Calculated properties

neutral S atom interacting with a neutral Os atom in vacuum, lowest-energy state found, with respect to the isolated atoms / scalar-relativistic CCSD(T) (remark: not checked against measurements) / pair interaction energy at an interatomic distance of 0.4 Å: 3313.6 eV / pair interaction energy at an interatomic distance of 0.45 Å: 2339.3 eV / pair interaction energy at an interatomic distance of 0.5 Å: 1681.3 eV / pair interaction energy at an interatomic distance of 0.6 Å: 926.5 eV / pair interaction energy at an interatomic distance of 0.7 Å: 547.2 eV / pair interaction energy at an interatomic distance of 0.8 Å: 332.6 eV
zinc-blende BP [F$\bar{4}$3m], Cr-on-B substitution (CrB), charge q = 0, 2S = 3, n$_{def}$ = 1×10²⁰ cm⁻³ / PBEsol (partly with r2SCAN force constants) + T-matrix and Boltzmann transport (remark: the same calculation in r2SCAN missed its lab check; leaves out scattering by the defect's spin or reorientation; rough, as its electronic state depends on the k-points; sensitive to a small gap between the defect's levels) / lattice thermal conductivity reduction at room temperature: 82 % / Δ(1/κ) at room temperature: 9.2 m K/kW